When TMCS adsorbed on a bare TiC(100) surface (coverage 0.82 per nm², intact) is calculated with rev-vdW-DF2 (remark: the same calculation in r2SCAN+rVV10 missed its lab check; at best metastable, as a reacted form is lower in r2SCAN+rVV10), the adsorption energy (negative if bound) is -0.55 eV.
When AlMe2(OiPr) adsorbed on amorphous HfO2 with 6.7 F per nm² (coverage 0.84 per nm², intact) is calculated with rev-vdW-DF2//r²SCAN+rVV10 (remark: not checked against measurements; one small patch, and a learned potential made the glass; counts from the monomer, though the vapour can be largely dimers; the surface is metastable, as it has a lower form), the adsorption energy (negative if bound) is -2.39 eV.